Simulation summary

According to r2SCAN, MgPtTeO6 in P-31c (at 600 K) has a median free path ℓ of the phonons that carry heat of 23 nm, a median speed of heat-carrying phonons of 3.0 km/s and a median relaxation time τ of the heat carriers of 7.2 ps. At the r2SCAN+U level, Na₂Co(SeO₄)₂·2H₂O in P1̄, No. 2 shows a maximum phonon frequency of 3478 cm⁻¹, a frequency of the uppermost LO branch as q → 0 of 3478 cm⁻¹, a mean phonon frequency of 652 cm⁻¹, a Debye temperature from the mean phonon frequency of 1250 K, a widest gap in the phonon density of states of 1544 cm⁻¹ and a ZPE of 121.2 meV per atom. According to r2SCAN, Bi₂Ga₄O₉ in Pbam, No. 55 (remark: has imaginary modes) has a min. phonon freq. (imag. as negative) of -38 cm⁻¹, a maximum phonon frequency of 877 cm⁻¹ and a frequency of the uppermost LO branch as q → 0 of 877 cm⁻¹. According to r2SCAN, Bi₃RuO₇ in C222₁, No. 20 (remark: has imaginary modes; may be too low, without LO-TO splitting) has a maximum phonon frequency of 713 cm⁻¹. According to r2SCAN, UFe₂Ge₂ in I4/mmm, No. 139 (remark: without LO-TO splitting) has an ω_max(Γ) of 254 cm⁻¹. At the r2SCAN level, TiRhAs in F4̄3m, No. 216 (evaluated at temperature T = 600 K) shows a κ_L of 15 W/m-K, an isotopically pure lattice thermal conductivity of 15 W/m-K, a polycrystalline lattice thermal conductivity (100 nm grain size) of 9.4 W/m-K, a lattice heat diffusivity of 6.1 mm²/s, a heat capacity at constant volume (C_v) of 2.42 MJ/(m³ K) and a heat-capacity-weighted anharmonic phonon linewidth as a percentage of frequency of 0.62. At the HSE06 level, Zn₂ScSbO₆ in R3, No. 146 shows a high-frequency dielectric constant of 3.96, an index of refraction (n) of 1.99, a birefringence of 0.030, a sub-bandgap reflectance of 0.109 and an electronic polarizability of 13.1 Å³ per formula unit. According to r2SCAN, K₆Pb₂O₅ in P1̄, No. 2 has a maximum phonon frequency of 515 cm⁻¹, a frequency of the uppermost LO branch as q → 0 of 515 cm⁻¹, a mean phonon frequency of 193 cm⁻¹, a Debye temperature from the mean phonon frequency of 371 K, a widest gap in the phonon density of states of 15 cm⁻¹ and a ZPE of 36.0 meV per atom.